First-principles data

CsAgRuBr3Cl3 in P1
functional: hybrid DFT (HSE06)
remark: doubtful: it includes the strain energy of another functional's geometry
E_mix (ref. CsAgRuCl6 and CsAgRuBr6, both P312): -32.27 meV atom⁻¹